Crystal  Symmetry  System  Theory  Remark  Bulk resistivity at room temperature [μΩ cm]  measured
NbTa2Sb  Ama2, #40  -  PBEsol  -  57.0  -
NbVW  Imma  -  PBEsol  -  15.0  -
Nb2Mo2CN3  P3m1  -  PBEsol  -  16.4  -
NiSi2  Fm-3m, #225  uniaxial strain ∥ [110]: +3%  PBEsol  -  11.0  unstrained NiSi2 (Fm-3m): resistivity 50 μΩ cm (approximate value, silicide formed at 750 C)
ZrTi2Mg  P4mm, #99  -  r²SCAN  -  64.4  -
RhAu7  Fm-3m, #225  -  r²SCAN  -  15.7  -
Mo3Al  Cmcm  -  PBEsol  -  41.8  Mo3Al (Pm-3n): resistivity 45.9 μΩ cm (293 K)
Sc2MgC  R-3m, #166  -  PBEsol  -  28.1  -
AlZn2PdY4  R-3m, #166  -  PBEsol  -  45.2  -
CuNbTi  P4/nmm, #129  -  r²SCAN  -  27.4  -
Mo3Ti  Immm, #71  -  PBEsol  -  7.9  -
Ir3Pt3V2  P-6m2, #187  -  PBEsol  -  32.5  -
V2Ta2C3  R3m, #160  -  r²SCAN  doubtful  127.0  -
AlZnPt2Sr  I-4m2, #119  -  r²SCAN  -  11.3  -
Ti2VGe2Si4  C222  -  r²SCAN  -  15.7  -
SnAlAgSc  Pmmm, #47  constrained to the ScAgGaSn lattice  PBEsol  -  11.7  -
PtAg  P4/nmm, #129  superlattice with 2/2 periodicity  PBEsol  -  10.6  -
Ag2ZnMg  Fm-3m, #225  -  PBEsol  -  4.8  -
Ni4CaSiP2  P4/mmm, #123  -  PBEsol  -  17.6  -
Ti3W2Al  P4/mmm  -  PBEsol  -  25.9  -
NbW  P4_2/mmc, #131  constrained to the WMo lattice  r²SCAN  -  44.1  -
Al6TaV  P4/mmm, #123  -  PBEsol  doubtful  30.4  -
SnZr2  I4/mcm, #140  -  r²SCAN  -  29.4  -
Ti2MoHfN4  Pmm2, #25  -  r²SCAN  -  54.6  -
Y4Ga2N  I4/mmm  -  PBEsol  doubtful  119.9  -
Ga2NiRhLa  I-4m2, #119  constrained to the SrRhNiGa2 lattice  PBEsol  -  36.1  -
Au3Pd  I4/mmm, #139  -  PBEsol  -  2.1  -
PdRuZrSi2  I-4m2, #119  -  PBEsol  -  20.6  -
W5HfTa2  P-4m2, #115  -  PBEsol  -  7.9  -
Sc6Al2CN  Fm-3m  -  PBEsol  -  22.0  -
V5RuSi2  P-4m2  on the lattice of V5RuGe2  r²SCAN  -  59.5  -
Hf3NbCN3  P4/mmm  -  PBEsol  -  17.5  -